{"compound": "orthorhombic antipolar HfO2 (space group No. 61, Pbca) containing indium on 12.5% and tantalum on 12.5% of its cation sites", "system": "zero pressure, one Hf24In4Ta4O64 SQS", "method": "HSE06 on r2SCAN+rVV10 geometries", "remark": "not checked against measurements", "relative energy (polar Pca2_1 phase = 0) [meV per formula unit]": -9.5}
{"compound": "methyl-functionalized amorphous SiO2 (model of SiOCH) with 2.8 Si-CH3/nm² and 1.4 OH/nm²", "system": "reaction O-H* + Ru(EtCp)(NC4H4) → O-Ru(EtCp)* + pyrrole (Ru(EtCp)(NC4H4) = (ethylcyclopentadienyl)(pyrrolyl)ruthenium) at a full inhibitor layer of acetic acid (bound by AcOH + OH* → C2H3O2* + H2O; 0.7 per nm²), surface cell area 1.45 nm², p = 10 Pa", "method": "transition-state theory on ωB97M-V//r2SCAN+rVV10", "remark": "not checked against measurements; no saddle was found; one patch of a glass that a learned potential made; the products lie above the transition state; the slab may have a lower form; with estimated vibrations", "common logarithm of the net per-site reaction rate in s⁻¹ at 150 °C, competition from other reactions ignored": -13.9, "common logarithm of the net per-site reaction rate in s⁻¹ at 250 °C, competition from other reactions ignored": -10.6, "common logarithm of the net per-site reaction rate in s⁻¹ at 350 °C, competition from other reactions ignored": -8.4}
{"compound": "low-density amorphous InGaZnO4 (5.24 g/cm³)", "system": "Zn atom (bonded to 4 O; 2.76 Å from the defect) at an O vacancy (charge 0; the missing O was bonded to 3 In and 1 Zn; nearest metals In at 1.5 Å, In at 2.0 Å, Zn at 2.8 Å, In at 2.8 Å and In at 3.3 Å)", "method": "r2SCAN", "remark": "not checked against measurements; a learned potential made the glass; with the core hole its sign may differ", "Zn 1s BE shift (initial state only) vs. mean Zn BE of the defect-free film [eV]": 0.04, "initial-state ΔBE(Zn 1s) vs. the same atom without the defect [eV]": 0.19}
{"compound": "H-passivated 4H-SiC(11-20)", "system": "reaction SiHCl(g) + H* → SiH2Cl* (insertion in a surface bond) at a surface Si atom, 1.07 nm² surface cell", "method": "RPBE//r2SCAN+rVV10", "remark": "not checked against measurements", "precursor-state adsorption energy before reaction (negative = bound) [eV]": -0.21, "reaction energy relative to the separated reactants [eV]": -1.37}